[PET-OMAD-S (machine-learned potential)] LuTlSe2 in R-3m: modulus of rigidity (Hill average) = 19.15 GPa, VRH-averaged elastic modulus E = 49.66 GPa, stiffness matrix element C11 = 64.05 GPa, stiffness matrix element C12 = 26.05 GPa, stiffness matrix element C13 = 30.05 GPa, stiffness matrix element C33 = 65.47 GPa
[PET-MAD-S 1.6 (machine-learned potential)] AlZnPS in #160: modulus of rigidity (Hill average) = 41.79 GPa, VRH-averaged elastic modulus E = 106.0 GPa, stiffness matrix element C11 = 140.1 GPa, stiffness matrix element C12 = 48.17 GPa, stiffness matrix element C13 = 39.57 GPa, stiffness matrix element C33 = 152.2 GPa